Q: What does r2SCAN molecular dynamics give for the recoil ejection of Cu from the surface of initially clean Cu(111) with 18.2 H atoms added per nm² (out-of-plane outward kick to Cu, recoil energy 5.688 eV, surface bonds 9 Cu-Cu and 3 Cu-H, 0.85 Å below the highest atom, 0.66 nm² cell, T 0 K, one MD run)?
A: The greatest force pulling the Cu back is 2.51 eV/Å, the rise of the Cu at the greatest force is 2.42 Å, the angle of its flight from the normal (as the Cu comes clear) is 0 degrees, the kinetic energy of its lateral motion (as the Cu comes clear) is 0.00 eV, the kinetic energy of the slab (as the Cu comes clear) is 0.18 eV and the largest displacement in the slab (as the Cu comes clear) is 0.20 Å.